DFT results

We ran r²SCAN on diffusion of the pair of substitutional Ni and a vacancy on Al sites in bulk Al3Sc (remark: this method missed its lab check) and found that its energy barrier for migration is 1.24 eV.
We ran r2SCAN+rVV10 on a neutral Ge atom on Ga's site in clean GaAs(001) with the β2(2×4) reconstruction (A = 2.55 nm² per surface cell) (remark: this method missed its lab check; includes a rearrangement of the surface) and found that its segregation energy from the sixth atomic layer to the second atomic layer (a fourfold site), negative if favourable is -0.40 eV and its ΔE(6→4), negative when favorable is -0.27 eV.
When gaseous Rh(acac)Cl2 (acac: acetylacetonate) is calculated with ωB97M-V//ωB97X-D3(BJ), the singlet–triplet energy difference (singlet minus triplet) is 1.0 kJ mol⁻¹.
We ran r2SCAN-D4/SMD//B3LYP-D4 with 12 explicit outer waters on the formation of [Cd(C$_{3}$H$_{4}$N$_{2}$)$_{2}$(H$_{2}$O)$_{4}$]²⁺ from [Cd(C$_{3}$H$_{4}$N$_{2}$)(H$_{2}$O)$_{5}$]²⁺ and C$_{3}$H$_{4}$N$_{2}$ in aqueous solution with release of H$_{2}$O (ligand, in any protonation state: imidazole) (remark: the same calculation in ωB97M-V/SMD missed its lab check; the method's mean absolute error on like measurements is 2.9 log units) and found that its log K for binding at 25 °C is 0.2.
We ran DD-PBE0 on HSE06 geometries on Hf on Si's site next to N on O's site in α-quartz SiO2 (space group P3221) (charge +1, spin 1, about C1 symmetry) (remark: such values missed their lab check; not corrected for spin contamination) and found that its spin-spin contribution to the zero-field splitting D is 53466 MHz and its absolute value of the rhombic ZFS parameter E (spin-spin part) is 163 MHz.
We ran RPBE-D3//r2SCAN+rVV10 on hexafluorobutadiene adsorbed on Si(100)-(2×1), with one F on each dimer atom (intact molecule, surface coverage 0.85 nm^-2) (remark: not checked against measurements; at best metastable, as a reacted form is lower in r2SCAN+rVV10) and found that its adsorption energy E$_{ads}$ (negative = exothermic) is -0.08 eV.
We ran RPBE on diffusion of the pair of substitutional Cl and a vacancy on Si sites in bulk fluorite NiSi2 (remark: not checked against measurements) and found that its energy barrier for migration is 1.55 eV.
We ran HSE06 on a substitutional Ga impurity at the Si site paired with a vacancy on the Si sublattice in 4H-silicon carbide (hexagonal–hexagonal Si site pair, spin magnetic moment per defect of 2 μB at charge -1 and 3 μB at charge -2) (remark: the same atoms are lower as another defect; the spin is unsure; may be a broken-symmetry spin state; the pair isn't bound at some charges; such values missed their lab check) and found that its reorganisation energy λ for q = -1, starting at the q = -2 equilibrium geometry is 0.23 eV, its Huang–Rhys factor for lattice relaxation after the charge-state change -2 → -1, evaluated in charge state -1 is 3.4, its effective harmonic phonon energy of the q = -1 potential energy curve in the -1/-2 configuration coordinate diagram is 52 meV, its reorganisation energy λ for q = -2, starting at the q = -1 equilibrium geometry is 0.23 eV, its Huang–Rhys factor for lattice relaxation after the charge-state change -1 → -2, evaluated in charge state -2 is 3.4 and its effective harmonic phonon energy of the q = -2 potential energy curve in the -1/-2 configuration coordinate diagram is 52 meV.
When an O atom (bonded to 1 In, 1 Ga and 1 Zn; to 1 In, 1 Ga and 2 Zn without the defect; 2.11 Å from the defect) at an O vacancy (charge +2; the missing O was bonded to 1 In and 2 Zn; nearest metals Zn at 2.0 Å, Zn at 2.4 Å, In at 2.7 Å, Ga at 3.1 Å and Ga at 3.5 Å) in amorphous phase of In-Ga-Zn-O with 1:1:2 cation stoichiometry is calculated with r²SCAN (remark: not checked against measurements; a learned potential made the glass; without the cell's charged background, about 0.2 eV higher per unit of positive charge; with the core hole its sign may differ), the O 1s BE shift (initial state only) vs. mean O BE of the defect-free film is -0.14 eV and the initial-state oxygen 1s core-electron binding energy minus that of the same atom without the defect is 0.33 eV.
When a recoiling Ga atom in GaN (gallium(III) nitride) (space group P6$_{3}$mc) (wz, primary knock-on atom with 4 N neighbours, 192 atoms, T = 0 K, launched along [-0.7 1 -0.3 0.12], 50° off a bond, passing 0.8 Å from the Ga atom 3.1 Å downrange, one run at E$_{PKA}$ = 35.7 eV) is calculated with HSE06 on r2SCAN geometries (remark: not checked against measurements), the trajectory maximum of E$_{pot}$ − E$_{pot}$(perfect crystal) is 27.58 eV.
When a recoiling As atom in AlAs (space group F-43m) (bonded to 4 Al, 144-atom cell at 0 K, kicked along [-0.08 -1 -0.75], 33° from pointing at a bonded neighbour, on a line that passes 0.6 Å from the As atom 4.0 Å ahead) is calculated with r2SCAN molecular dynamics, the maximum displacement of the primary knock-on atom after a recoil of 20.6 eV is 3.68 Å, the maximum displacement of the primary knock-on atom after a recoil of 24.8 eV is 3.76 Å, the maximum displacement of the primary knock-on atom after a recoil of 29.7 eV is 4.00 Å, the maximum displacement of the primary knock-on atom after a recoil of 35.7 eV is 4.76 Å, the maximum displacement of the primary knock-on atom after a recoil of 42.8 eV is 5.39 Å and the maximum displacement of the primary knock-on atom after a recoil of 46.9 eV is 5.71 Å.
We ran HISS on a substitutional Br impurity at the O site in bixbyite indium(III) oxide (space group Ia$\bar{3}$) (spin magnetic moments of 0 and 1 μB in charge states +3 and +2, respectively) (remark: a lower electronic state was found; such barriers missed their lab check, and real ones can be far lower) and found that its nonradiative electron capture barrier in the Marcus approximation, charge state +3 before capture is 0.03 eV.
When wurtzite Al0.67Sc0.33N with P on 4.17% of the anion sites (stress-free, one quasi-random Al32Sc16P2N46 cell, uniform polarization reversal through the layered hexagonal structure) is calculated with r2SCAN+rVV10 (remark: this method missed its lab check; real films switch at far lower fields), the E$_{c}$ (intrinsic, max. path slope, forward) is 26.7 MV/cm and the backward-switching intrinsic E$_{c}$, from the steepest gradient of the energy–polarization path is 27.8 MV/cm.
When N on O's site with added H near the interface of amorphous HfO2 on amorphous In2O3 (0.6 Å into the amorphous In2O3 from interface 1) is calculated with r²SCAN (remark: one site in one model; includes a wider rearrangement of the stack; the passivant doesn't stay bonded at the defect; not checked against measurements), the hydrogen binding energy (positive when bound, relative to the free atom) for a charge-conserving reaction at q = +3 is 3.47 eV.
When an O atom (bonded to 1 In, 2 Ga and 1 Zn; 2.75 Å from the defect) at interstitial H (charge -1; as H on metal; nearest metals In at 1.7 Å, Ga at 2.5 Å, Ga at 3.1 Å, Ga at 3.1 Å and In at 3.2 Å) in amorphous phase of In-Ga-Zn-O with 1:2:1 cation stoichiometry is calculated with HSE06 on r2SCAN geometries (remark: such values missed their lab check; a learned potential made the glass; usually not the lowest form at this charge), the NQCC C_Q for ¹⁷O is 4.85 MHz.
We ran r²SCAN on a near-interface V_Si at SiO$_{2}$/4H-SiC(11$\bar{2}$0) (in 4H-SiC, 3.8 Å from interface 1, site coordinated by 4 C) (remark: one site in one model; the defect moves or rebonds away from this site; the same calculation in HSE06 missed its lab check) and found that its position of the +2/+1 charge transition level relative to the valence-band maximum of 4H-SiC is 0.77 eV, its position of the +1/0 charge transition level relative to the valence-band maximum of 4H-SiC is 1.62 eV and its position of the 0/-1 charge transition level relative to the valence-band maximum of 4H-SiC is 1.25 eV.
We ran HSE06-D3(BJ)//r2SCAN+rVV10 on the reaction O-H* + InCl3 → O-InCl2* + HCl (first ligand exchange) on hexagonal (wurtzite) ZnO(0001), hydroxylated with 5.6 bridging OH per nm² (in-plane supercell area of 1.08 nm²) (remark: not checked against measurements; the polar slab has an unscreened field) and found that its ΔE$_{rxn}$ (separated reactants → separated products) is -1.10 eV, its reaction energy from isolated reactants to adsorbed products (before desorption) is -1.58 eV and its energy required to desorb the gaseous product is 0.48 eV.
When F⁻ attack on a WO$_{2}$(OH)-OWO$_{2}$OH cluster representing WO$_{3}$ with W–O bond rupture in aqueous medium (1 more explicit water molecule(s), etchant 1 M, mechanism in which the metal first takes up the new group) is calculated with LC-ωPBE-D3(BJ)/SMD//B3LYP-D4 (remark: this method missed its lab check; in ωB97M-V/SMD it lies below a neighboring minimum, so is no barrier from that side; includes the metal's uptake of water; the metal may hold too few waters; with so few waters the separated reactants lie too high, so the etchant seems too reactive; forms with a further bridge, which can be much lower, were left out), the Gibbs energy of the second transition state relative to the separated reactants (W-O forms, W-O breaks and H transfer, 25 °C) is -59.9 kJ/mol.
We ran harmonic transition-state theory on rev-vdW-DF2 on the reaction [CH3][N]1[SiH]2[N]([CH3])[C]12[CH3]* → [CH3][N]1[Si]2[N]([CH3])[C]12[CH3]* + H* on Ni/Si-terminated NiSi(010) (axes b < a < c) (remark: this method missed its lab check on barriers; a pose with a barely broken bond is lower; it probably has a faster way to split) and found that its decadic logarithm of the forward rate coefficient in s⁻¹ at 200 °C is 10.1, its decadic logarithm of the forward rate coefficient in s⁻¹ at 300 °C is 11.3 and its decadic logarithm of the forward rate coefficient in s⁻¹ at 400 °C is 12.1.
We ran PBE0-D3(BJ) on r2SCAN+rVV10 geometries on the reaction P-O + H2S → P-SH + H-O of one molecule with one P-O bond in phosphosilicate glass (PSG) with P:Si = 1:8 (Si$_{32}$P$_{4}$O$_{74}$ model) (one selected 1.59 Å bond with a low TS and a low product, the attacked P bonded to 4 O, the leaving O bonded to 1 P and 1 Si at 136° to the bond) (remark: the same calculation in r2SCAN+rVV10 missed its lab check on reaction energies; the glass is a bond-switching model) and found that its overall reaction energy from the free gas molecule and guest-free glass to the product (negative if downhill) is -0.22 eV.
When a regular Ge-Ge bond with added F near the interface of nitrided GeO2 on Ge(001) (1.1 Å into the Ge from interface 2) is calculated with r²SCAN (remark: one site in one model; not checked against measurements), the fluorine binding energy (positive when bound, relative to the free atom) for a charge-conserving reaction at q = 0 is 3.02 eV, the energy required to remove F as a free atom with E$_{F}$ at the top of the Ge valence band is 3.54 eV and the F detachment energy to a free atom (electron chemical potential at Ge midgap, positive if bound) is 3.40 eV.
We ran ωB97M-V//ωB97X-D3(BJ) on the gas-phase abstraction Si(CH3)3(N(CH3)2) + F → Si(CH3)3(N(CH2)(CH3)) + HF and found that its ΔH$_{rxn}$ at 298 K is -183.4 kJ mol⁻¹, its Gibbs free energy of reaction at 100 °C and 1 bar is -193.0 kJ mol⁻¹, its Gibbs free energy of reaction at 200 °C and 1 bar is -195.8 kJ mol⁻¹, its Gibbs free energy of reaction at 300 °C and 1 bar is -198.8 kJ mol⁻¹ and its Gibbs free energy of reaction at 400 °C and 1 bar is -201.8 kJ mol⁻¹.
We ran TASK on an interstitial O defect in the near-interface region of an amorphous HfO$_{2}$/monolayer MoS$_{2}$ stack (distance to interface 1 = 5.5 Å, in a-HfO$_{2}$, local coordination 1 Hf + 1 O at q = +1, 3 Hf at q = -2) (remark: one site in one model; one charge is only metastable; the glass itself may hold the carrier; the same calculation in HSE06 missed its lab check) and found that its thermodynamic charge transition level ε(+1/0) relative to the valence band maximum of monolayer MoS$_{2}$ is -0.19 eV.
We ran optB86b-vdW on r2SCAN geometries on vacancy-mediated migration of Cr in ScAl (space group Pm$\bar{3}$m) (replacing scandium, with a scandium-site vacancy as its partner) (remark: the same calculation in r2SCAN missed its lab check; the whole cell distorts, so it may depend on the cell's size; an upper bound) and found that its activation energy of diffusion at a fixed vacancy concentration is 1.45 eV.